First-principles data

DD-PBE0 on HSE06 geometries run on monoclinic HfO2 (P21/c), In on Hf's site next to Zr on Hf's site, charge 0, spin 1/2, about C1 symmetry, nucleus: Hf with 7 O at 2.07 to 2.18 Å, 2.07 Å from the atom with the most spin finished: net spin on the atom (in its Voronoi cell) = -0.017 electrons